First-principles data

NiAgAl2 (R3m) / EAM (force field) (remark: doubtful: it relaxed to a cell whose proportions differ from the given one's by over 8%) / mean atomic volume 16 Å³/atom
RuScLa2O6 (P4/mmm), pressurized to 6 GPa / DFT-PBEsol / mean atomic volume 12 Å³/atom
ordered Sn0.5Ge0.25Si0.25 (P-4m2), -0.5% uniaxial strain parallel to [110] / DFT-PBE / mean atomic volume 29 Å³/atom
tetragonal Ruddlesden-Popper Hf2Sr3O7, pressurized to 10 GPa / PET-MAD-S 1.6 (machine-learned potential) / mean atomic volume 14 Å³/atom